detailed balance with unit sticking on rev-vdW-DF2 run on surface-bound Al(C2H5)F2 on aluminum-terminated NiAl(100) (remark: this method missed its lab check on binding energies) finished: lg(k_des/s⁻¹) at T = 200 °C = -8.8, lg(k_des/s⁻¹) at T = 300 °C = -4.2, lg(k_des/s⁻¹) at T = 400 °C = -1.0